DFT results

r2SCAN+rVV10 gives Mg2TeS in I-42d (remark: without LO-TO splitting) a highest zone-center phonon frequency of 336 cm⁻¹.
DFT-r2SCAN gives Li2Ba2US5 in C2/m (remark: without LO-TO splitting) a highest zone-center phonon frequency of 452 cm⁻¹.